{"compound": "Si_C near the 4H-SiC(1-100)/SiO2 interface", "system": "layer: amorphous SiO2, distance from interface 1: 0.2 Å, bonded atoms: 1 O + 3 Si", "method": "HISS", "remark": "one site in one model; shallow levels aren't counted; includes a wider rearrangement of the stack", "trap charge state in equilibrium with E_F at E_v of 4H-SiC [e]": 2, "stable defect charge in the n-type limit (E_F = E_CBM) of 4H-SiC [e]": 0.00}